Calculated properties

| crystal | space group | method | volume [Å³/atom] |
|---|---|---|---|
| Bi$_2$Co$_2$O$_5$ | Iba2 | r2SCAN+U+rVV10 | 14.8 |